According to PET-OMat-S (machine-learned potential), ordered Ta0.5Nb0.5Ir3 [P-3m1] (superlattice with 2/2 periodicity) has a compression modulus of 311 GPa.

At the HSE06@PBE level, 4H-ZnSe [P63mc] shows a theoretical bandgap energy of 2.32 eV. Experimentally, ZnSe (cubic, F-43m) has a band gap of 2.8 eV.

According to r²SCAN-L, CrC [P63/mmc] has an optical reflectivity at a wavelength of 589 nm of 53.10 %, an optical constant n at 589 nm of 3.534, a k at 589 nm of 3.095, an optical constant n at 193 nm of 2.080 and a k at 193 nm of 2.819.

According to LDA, ordered MgPtAl0.5Ga0.5 [P-6m2] (superlattice with 1/1 periodicity) (remark: doubtful: it includes the strain energy of another functional's geometry) has a formation energy per atom of -0.76 eV atom⁻¹.

At the PBEsol level, In4Sb [P-3m1] (remark: doubtful: differences from other cells or methods may come from unequal k-meshes, smearings or other settings) shows an average DOS within approximately ±0.4 eV of the Fermi level of 0.453 states/eV per atom.

According to r2SCAN, TaCoNiAl [R-3m] (superlattice with 2/2 periodicity) has a V/N of 13.1 Å3/atom.

At the r²SCAN+D3(BJ) level, laitakarite (Bi4Se2S) shows a formation energy per atom of -0.32 eV atom⁻¹.

At the r2SCAN level, HfZr2Pt3 [Immm] shows an average DOS within approximately ±0.4 eV of the Fermi level of 0.574 states/eV per atom.

According to r²SCAN+D3(BJ), a two-dimensional (2D) nanosheet of BSe has a CBM depth below vacuum of 2.87 eV.

At the Stillinger-Weber (force field) level, ordered ZnSe0.5S0.5 [P-4m2] (superlattice with 1/1 periodicity) shows a V/N of 21.5 Å3/atom.

According to optB88-vdW, TaNbRu2Co2Al2 [P-4m2] (1 + 1 superlattice) has an average DOS within approximately ±0.4 eV of the Fermi level of 0.652 states/eV per atom, a spin polarization ratio near the Fermi energy of 35.22 % and a maximum local spin moment of 0.749 μB.

At the SCAN+rVV10 level, Fe4Ti2SiGe [P4/nmm] (2 + 2 superlattice) (remark: doubtful) shows an electron effective mass of 1.71 mₑ.

According to LDA, PdPtSe4 [Pca21] (superlattice with 2/2 periodicity) (remark: doubtful: it includes the strain energy of another functional's geometry) has a formation energy per atom of -0.27 eV atom⁻¹.

According to MACE-MPA-0+D3(BJ) (machine-learned potential), Mg2SnGeO6 [Amm2] (2 + 2 superlattice) has an arithmetic mean of the Voigt and Reuss shear moduli of 33.64 GPa, a Hill-averaged Young's modulus of 94.21 GPa, a Poisson's ratio (Voigt–Reuss–Hill average) of 0.400, an aggregate compressional wave velocity V_P of 6.044 km s⁻¹, a S-wave velocity of the polycrystalline material of 2.467 km s⁻¹ and a Θ_D (elastic) of 384.8 K.

At the PET-MAD-S 1.6 (machine-learned potential) level, Ru2SiGe [R-3m] (2 + 2 superlattice) shows a V/N of 13.0 Å3/atom.

At the HSE12s level, Ni2Zn2Ge [P-3m1] shows a theoretical bandgap energy of 0.00 eV.

According to LDA, Co3Ni [C2/m] has an average DOS within approximately ±0.4 eV of the Fermi level of 1.280 states/eV per atom, a spin polarization ratio near the Fermi energy of -46.86 % and a maximum local spin moment of 1.597 μB.

At the PBEsol level, ordered Ta2In0.5Ga0.5 [C2/m] shows a V/N of 17.7 Å3/atom.

At the PET-OMat-S (machine-learned potential) level, Sc6BC [P2/m] (superlattice with 1/1 periodicity) shows a compression modulus of 59 GPa.

At the r2SCAN level, Sc6Ru4FeCo [P4/mmm] (2 + 2 superlattice) (remark: doubtful) shows a magnetic moment of 0.12 μB/atom.

At the PBEsol+DMFT level, Ta6RhSb [Pm-3] (superlattice with 1/1 periodicity) shows a theoretical bandgap energy of 0.00 eV.

At the MACE-MPA-0 (machine-learned potential) level, WNi4 [Immm] shows a compression modulus of 214 GPa.

According to r2SCAN, Ga2BiAs [P-4m2] has a V/N of 27.2 Å3/atom.

According to PBEsol, ordered MnFe2Sn0.5Si0.5 [P4/mmm] (superlattice with 1/1 periodicity) has a V/N of 11.6 Å3/atom.

At the PET-OMAD-S (machine-learned potential) level, Y3PAs2 [I4/mmm] shows a c44 of 34.53 GPa, a highest Gamma-point phonon wavenumber of the calculated cell of 271.4 cm-1, a Poisson's ratio (Voigt–Reuss–Hill average) of 0.247, an aggregate compressional wave velocity V_P of 5.306 km s⁻¹, a S-wave velocity of the polycrystalline material of 3.074 km s⁻¹ and a Θ_D (elastic) of 356.1 K.

According to MACE-MPA-0 (machine-learned potential), CoAgCu4 [Amm2] (superlattice with 1/1 periodicity) has a V/N of 12.9 Å3/atom.

According to optPBE-vdW, Zn2VSe2S2 [C2] (superlattice with 1/1 periodicity) (remark: doubtful: it includes the strain energy of another functional's geometry) has a formation energy per atom of -0.68 eV atom⁻¹.

At the DD-PBE0 level, CaF2 [Fm-3m] shows a theoretical bandgap energy of 12.53 eV. Experiment gives it a band gap of 11.8 eV (indirect).

According to MACE-MPA-0 (machine-learned potential), Co3Ga [I4/mmm] has a formation energy per atom of -0.10 eV atom⁻¹.

According to PBEsol+DMFT, CsCl-type RhIn [Pm-3m] has a maximum long-time d-shell magnetic moment in the paramagnetic phase of 0.082 μB, a max. instantaneous d moment of 1.143 μB and an effective mass enhancement of 1.146.

At the HSE06+D3(BJ) level, TiZrSSe3 [Pm] shows a theoretical bandgap energy of 0.61 eV.

According to r2SCAN, CaUSi4 [Pmma] (superlattice with 2/2 periodicity) (remark: not the ground state; doubtful: it relaxed to a cell whose proportions differ from the given one's by over 8%) has a formation energy per atom of -0.38 eV atom⁻¹.